First-principles data

According to SevenNet-0 (machine-learned potential), ZrGeTe(100) (space group P4/nmm, no. 129) (d_slab = 3.9 Å) has a γ_surf of 0.65 J/m².

According to LDA, Hg substituting for Al in Sc3InAlN5 (space group R3m) (1 in 4) (remark: doubtful) has a cell spin magnetic moment of 0.354 μB and a maximum local spin moment of 0.048 μB.

According to optB88-vdW, the (010) surface of MnP-type PdGe (space group Pnma) (5.3 Å film) has a workfunction of 4.55 eV.

At the PET-OMAD-S (machine-learned potential) level, Al6In (space group C2/m, no. 12) shows an isotropic shear modulus μ (Hill approximation) of 17.99 GPa and a polycrystalline Young's modulus (Hill) of 49.62 GPa.

According to PET-OMAD-S (machine-learned potential), a neutral N vacancy (site 2 of 2) in Sc2GaN3 (space group Immm) (30-atom cell, from the pure elements) has a defect formation energy of 2.91 eV.

At the PBE level, Al2B4P5N (space group Cm, no. 8) shows a ΔEf of -0.39 eV per atom.

According to PBEsol, an Au_Ag⁰ center in InAgAu (space group F-43m, no. 216) (relative to the pure elements, supercell of 24 atoms) has a defect formation energy of -0.09 eV.

At the PBEsol+D3 level, F substituting for O (site 2 of 4) in Li4SiO4 (space group P-1) (1 in 16) (remark: doubtful: it includes the strain energy of another functional's geometry) shows a substitution energy E_sub of 2.67 eV.

According to PBE, the (10-10) surface of WN (space group P63mc) (7.6 Å film) has a mean distance to the closest neighbouring atom of 1.986 Å, a film thickness measured between the outermost atomic centers of 5.979 Å and a closest atom–atom distance of 1.929 Å.

According to PBE, HfZrTi2O8 (space group Pmmm) (remark: doubtful: the cell and its end members may not have kept one structure) has an energy of mixing ΔE_mix (reference states: HfTiO4 and ZrTiO4, both in space group Pmmm) of 0.175 meV per atom.

At the PBEsol level, zirconia (ZrO2) (space group Pca2_1, no. 29) (remark: doubtful: it includes the strain energy of another functional's geometry) shows a ΔEf of -3.55 eV per atom. Experiment gives ZrO2 (baddeleyite, P21/c) a formation enthalpy of -3.7915 eV/atom (298.15 K).

At the r2SCAN level, the (110) surface of TiZrN2 (space group P4/mmm) (11.0 Å film) shows a γ_surf of 1.45 J/m².